Computed values

With PBE, we obtain for orthorhombic SmLuO3 in Pnma (remark: 4f moments left out) a net magnetic moment of 0.00 μB/atom.
With r²SCAN, we obtain for cubic CsRbTe in F-43m a net magnetic moment of 0.00 μB/atom.
Calculations on hexagonal LaMnNi3Cu in P6_3/mmc with r²SCAN yield a net magnetic moment of 0.74 μB/atom.
With r²SCAN+rVV10, we obtain for triclinic SrCrSi2O6 in P-1 a net magnetic moment of 0.00 μB/atom.
With r²SCAN+rVV10, we obtain for CsTlY2Te4 in R-3m a net magnetic moment of 0.00 μB/atom.
With r²SCAN, we obtain for monoclinic K4Ac7Cl25 in P2_1/m a net magnetic moment of 0.00 μB/atom.
Calculations on Ge2AsS2 in R3m with PBE yield a net magnetic moment of 0.00 μB/atom.
With r²SCAN, we obtain for ZrPdP in P-62m a net magnetic moment of 0.00 μB/atom.
With r²SCAN+rVV10, we obtain for hexagonal KBaSb in P-62m a net magnetic moment of 0.00 μB/atom.
With PBE, we obtain for V5B4S4 in C2/m a net magnetic moment of 0.00 μB/atom.
Calculations on LiCuBe5 in P-6m2 with r²SCAN yield a net magnetic moment of 0.00 μB/atom.
Calculations on hexagonal Rh3CdPb2 in P6/mmm with r²SCAN yield a net magnetic moment of 0.00 μB/atom.
With r²SCAN, we obtain for monoclinic ZrVSe2 in P2_1/m a net magnetic moment of 0.00 μB/atom.
With r²SCAN+rVV10, we obtain for orthorhombic BiPdO2Br in Cmcm a net magnetic moment of 0.00 μB/atom.
Calculations on tetragonal Mg2Rh3Pt in P4/mmm with r²SCAN yield a net magnetic moment of 0.00 μB/atom.
Calculations on orthorhombic LiZnVO4 (lithium zinc vanadate) in Imma with r²SCAN yield a net magnetic moment of 0.00 μB/atom.